Computed values

According to r2SCAN, Co substituting for Al at the coincidence interface of Al-terminated θ-CuAl2(001) with TiN(001) (one solute atom per 0.72 nm², matched at 1:4 surface cells, rotated by 0°, TiN strained by 0.3% and 0.3%) (remark: not checked against measurements; an idealized interface, with no sites tried inside the TiN) has a free-surface segregation energy from a substitutional site in bulk CuAl2 (negative if bound) (solute on the CuAl2 fracture surface) of -0.25 eV.